Calculated properties

A Fe atom occupying a Ni lattice site (FeNi) in hexagonal NiSe (space group P6_3/mmc, hexagonal) (1 in 16) was studied in DFT-LDA (remark: doubtful), where its density of states within about 0.4 eV of the Fermi energy equals 0.707 states/eV per atom.